## MgInPt2Zn2 in Imm2
PBEsol results
density: 11.27 g/cm³
mean distance to the nearest neighbour: 2.672 Å
mean distance from Mg to its 16 nearest neighbours: 3.065 Å
mean distance from In to its 16 nearest neighbours: 3.065 Å

## In2Ga4P5As in Pm, neutral antisite Ga on the In sublattice (next to 2 As and 2 P), 24-atom host supercell
MS2 results
theoretical widest gap near the Fermi level: 1.357 eV
theoretical gap between filled and empty levels: 1.357 eV

## hexagonal tantalum disilicide(0001) slab, 10.9 Å thick film
PET-MAD-S 1.6 (machine-learned potential) results
surface energy: 2.25 J/m2

## In2AlSb3(11-20) slab in P3m1, 6.8 Å thick film
HSE06@PBE results
ionization energy: 4.97 eV

## Co3Pd(110) slab in Pmmm, 8.3 Å thick film
PBE results
work function: 4.82 eV

## Hf2Ti5IrSi8 in Pm, neutral missing Ti atom (site 3 of 5), pure-element reservoirs, 32-atom supercell
PET-MAD-S 1.6 (machine-learned potential) results
formation energy: 2.98 eV

## PtNi3Si4 in Pmc21
AM05 results
density of states within about 0.4 eV of the Fermi level: 0.288 states/eV per atom

## NbWS4, Ta substituting for Nb in a sheet, 1 in 6
PBEsol results
substitution energy: 0.01 eV